First-principles data

vdW-DF-cx gives Ag2ICl (P4/mmm) (remark: doubtful: it includes the strain energy of another functional's geometry) a mixing enthalpy with respect to Fm-3m AgCl and Fm-3m AgI of 21.19 meV/atom.